Calculated properties

crystal  symmetry  system  theory  net Bader charge of niobium [e]  atomic magnetic moment of niobium [μ_B]  defect relaxation volume [Å³]  d_min(Nb-B) [Å]  d_min(Nb-Hf) [Å]
HfB2  P6/mmm  Nb on Hf's site  r2SCAN  1.36  0  -2.2  2.50  3.13